Computed values

Q: What does DFT-r2SCAN give for Sr3CaPd (space group C2/m)?
A: The absorption of a small sphere in water (400 to 700 nm) is 63 μm²/μm³ and the absorption of a small sphere in water (700 to 1350 nm) is 6.6 μm²/μm³.